Computed values

Within HSE06 on r2SCAN geometries, a Zn atom (with a share of the trapped electrons; neighbours O at 1.99, 2.00 and 2.08 Å; nearest metal Ga at 2.39 Å; 1.59 Å from the defect) at an O vacancy (charge 0; the missing O was bonded to 1 Ga and 2 Zn; nearest metals Ga at 1.4 Å, Zn at 1.6 Å, Zn at 2.2 Å, Ga at 3.1 Å and Ga at 3.5 Å) in amorphous gallium zinc oxide with an atomic Ga:Zn ratio of 1:1 (remark: such values missed their lab check; a learned potential made the glass) is found to have a nuclear quadrupole coupling constant C_Q of ⁶⁷Zn of 19.1 MHz and a η (EFG) of 0.68.
A Ga atom (bonded to 4 O; 3.79 Å from the defect) at interstitial H (charge +1; as a hydroxyl; nearest metals Ga at 2.5 Å, Ga at 2.6 Å, Ga at 2.6 Å, Ga at 3.2 Å and Ga at 3.3 Å) in amorphous Ga2O3 was studied in HSE06 on r2SCAN geometries (remark: such values missed their lab check; a learned potential made the glass), where its gallium-71 quadrupolar coupling C_Q equals 14.5 MHz.